At the ωB97M-V/SMD//B3LYP-D4 level, the intermediate in the aqueous cleavage of the Ge-H bond of Ge(SiH3)2F-H (a cluster model of SiGe) by HF (3 further explicit waters, etchant at 1 mol/L, associative path; at this point: adduct) shows a Ge-H Wiberg bond order (bond to the leaving group) of 0.94, an intrinsic atomic orbital charge on the central Ge of 0.56 e and an intrinsic atomic orbital charge on the leaving H of -0.09 e.
At the ωB97M-V/SMD//B3LYP-D4 level, the second transition state in the aqueous cleavage of the Ge-H bond of Ge(OH)3-H by water (3 further explicit waters, in pure water, associative path; at this point: Ge-H breaks and H transfer) shows a Ge-H Wiberg bond order (bond to the leaving group) of 0.31, an intrinsic atomic orbital charge on the central Ge of 1.67 e and an intrinsic atomic orbital charge on the leaving H of -0.20 e.
At the ωB97M-V/SMD//B3LYP-D4 level, the transition state in the aqueous cleavage of the Ge-H bond of Ge(GeH3)2(SiH3)-H (a cluster model of SiGe) by HF (3 further explicit waters, etchant at 1 mol/L, direct path with no adduct; at this point: Ge-F forms, Ge-H breaks and H transfer) shows a Ge-H Wiberg bond order (bond to the leaving group) of 0.46, an intrinsic atomic orbital charge on the central Ge of 0.23 e, an intrinsic atomic orbital charge on the leaving H of -0.22 e and a Ge-F Wiberg bond order (forming bond) of 0.25.
At the ωB97M-V/SMD//B3LYP-D4 level, the second transition state in the aqueous cleavage of the Ge-H bond of GeH(SiH3)(OH)-H (a cluster model of SiGe) by HF (3 further explicit waters, etchant at 1 mol/L, associative path; at this point: Ge-H breaks and 4 H transfers) shows a Ge-H Wiberg bond order (bond to the leaving group) of 0.43, an intrinsic atomic orbital charge on the central Ge of 0.90 e and an intrinsic atomic orbital charge on the leaving H of -0.28 e.